DFT results

## 86° asymmetric grain boundary (8 -9 1 5)/(4 -3 -1 -15) containing O solute atoms in close-packed hexagonal Ru, lowest arrangement found, 3.86 solute atoms per nm²
r2SCAN meta-GGA results
remark: not checked against measurements; the solute changed the boundary's structure; a lower structure may exist
segregation energy from its most stable site in bulk Ru (negative if bound) (mean per solute atom): -2.80 eV